DFT results

| Compound | Space group | System | Theory | Remark | Result |
|---|---|---|---|---|---|
| monoclinic Ir3Cu | C2/m, No. 12 | neutral Cu vacancy (V_Cu), 36 atoms per supercell | DFT (LDA) | - | density of states within about 0.4 eV of the Fermi energy 0.962 states/eV per atom |
| WPt | Amm2 | neutral W vacancy (next to 8 Pt and 4 W), 36-atom cell | BEEF-vdW | - | density of states within about 0.4 eV of the Fermi energy 0.707 states/eV per atom |
| triclinic Ba3Ag8Ga3 | P-1, No. 2 | Ca substitutional on Ba (Ca_Ba) (17-fold site), 1 in every 6 substituted | DFT-PBEsol | - | density of states within about 0.4 eV of the Fermi energy 0.466 states/eV per atom |
| WRh3 | P63/mmc | Lu substituting for W, 1 in 6 | DFT-PBEsol | - | density of states within about 0.4 eV of the Fermi energy 0.667 states/eV per atom |
| Cu8LiZn5 | C2/m | - | DFT-PBEsol | - | density of states within about 0.4 eV of the Fermi energy 0.270 states/eV per atom; Hill shear modulus 42.60 GPa; Hill-averaged Young's modulus 115.1 GPa; frequency of the highest optical mode at Γ in the computed cell 434.5 cm^-1; alloy formation enthalpy from the Immm parent compounds Cu4Zn3 and Cu4Li3 -19.80 meV atom⁻¹; isotropic Poisson ratio (VRH) 0.351 |
| Mg2Y3Al | P-3m1 | Au substituting for Mg, 1 in 12 | DFT (r2SCAN) | - | density of states within about 0.4 eV of the Fermi energy 0.765 states/eV per atom |
| CrSnO4 | I-4m2 | neutral Sn vacancy, 30-atom cell | DFT (r2SCAN) | - | density of states within about 0.4 eV of the Fermi energy 0.122 states/eV per atom; near-EF spin polarization 67.36 %; cell spin magnetic moment 6 μ_B; highest spin moment of any atom 2.416 μ_B |
| tetragonal ordered Zr0.25Ti0.75Au | P4mm, No. 99 | - | r²SCAN+SOC | - | density of states within about 0.4 eV of the Fermi energy 0.554 states/eV per atom |
| tetragonal Rh2PtIn | I4/mmm, No. 139 | Zn substitutional on In (Zn_In), 1 in every 8 substituted | DFT-PBEsol | - | density of states within about 0.4 eV of the Fermi energy 1.075 states/eV per atom |
| rhombohedral MgSn2 | R32, No. 155 | - | hybrid DFT (HSE06) | doubtful | density of states within about 0.4 eV of the Fermi energy 0.379 states/eV per atom |
| hexagonal ZrRh6Ge4 | P-6m2, No. 187 | - | DFT (LDA) | - | density of states within about 0.4 eV of the Fermi energy 0.465 states/eV per atom |
| rhombohedral Y2SnN | R-3m, No. 166 | neutral N vacancy (V_N), 28 atoms per supercell | optPBE-vdW | - | density of states within about 0.4 eV of the Fermi energy 0.435 states/eV per atom |
| hexagonal Pd2Ag7 | P-62m, No. 189 | - | hybrid DFT (HSE06) | - | density of states within about 0.4 eV of the Fermi energy 0.228 states/eV per atom |
| NbAu2 | P6/mmm | Na substituting for Nb, 1 in 9 | r²SCAN+SOC | - | density of states within about 0.4 eV of the Fermi energy 0.380 states/eV per atom |
| orthorhombic TaWS4 | Pmmn, No. 59 | - | DFT (LDA) | - | density of states within about 0.4 eV of the Fermi energy 0.458 states/eV per atom |
| tetragonal YRuPdSi2 | I-4m2, No. 119 | neutral H interstitial defect (H_i), 25 atoms per supercell | DFT-PBEsol | - | density of states within about 0.4 eV of the Fermi energy 0.425 states/eV per atom |
| orthorhombic Ni3O4 | Cmmm, No. 65 | neutral Ni vacancy (V_Ni) (site 2 of 2), 28 atoms per supercell | TASK | - | density of states within about 0.4 eV of the Fermi energy 0.256 states/eV per atom; near-EF spin polarization 63.29 %; cell spin magnetic moment 12 μ_B; highest spin moment of any atom 1.578 μ_B |
| Zr6Co4AgAu | I4/mmm | - | MS2 | doubtful: the cells may be in different spin or electronic states, so their differences needn't come from the stated change | density of states within about 0.4 eV of the Fermi energy 1.142 states/eV per atom |
| tetragonal ZrTa2Ir9 | P4/mmm, No. 123 | - | AM05 | - | density of states within about 0.4 eV of the Fermi energy 0.500 states/eV per atom |
| Hf2TiSe4Te2 | C2/m | Sb substituting for Hf, 1 in 6 | rVV10 | - | density of states within about 0.4 eV of the Fermi energy 0.336 states/eV per atom |
| tetragonal TiRh2Si | I4/mmm, No. 139 | neutral Ti vacancy (V_Ti), 32 atoms per supercell | HSE12s | - | density of states within about 0.4 eV of the Fermi energy 0.258 states/eV per atom |
| orthorhombic Ir4Mg2CdSi | Fmm2, No. 42 | - | DFT (r2SCAN) | - | density of states within about 0.4 eV of the Fermi energy 0.360 states/eV per atom; alloy formation enthalpy from the I4/mmm parent compounds Ir4Cd3Si and Ir4Mg3Si -26.80 meV atom⁻¹ |
| cubic Ca3YAu4 | Im-3m, No. 229 | - | hybrid DFT (HSE06) | - | density of states within about 0.4 eV of the Fermi energy 0.563 states/eV per atom |
| Pt5NiCu6 | Immm | neutral Cu vacancy (next to 4 Cu, 1 Ni and 7 Pt), 36-atom cell | WC | - | density of states within about 0.4 eV of the Fermi energy 1.210 states/eV per atom; near-EF spin polarization -12.70 %; cell spin magnetic moment 1.856 μ_B; highest spin moment of any atom 0.432 μ_B |